First-principles data

r2SCAN gives Ca2BiCrO6 in Cmc21 a shear elastic modulus of 33 GPa and an elastic modulus of 86 GPa.
r2SCAN predicts that L12 AgPt3(211) in #221 has a surface energy γ of 1.67 J m-2.
HSE06 gives Ca2MgO3 in P-3m1 a calculated energy gap of 5.72 eV.
HSEsol predicts that Ta12AlBi3O36 in #8 has a calculated energy gap of 4.46 eV.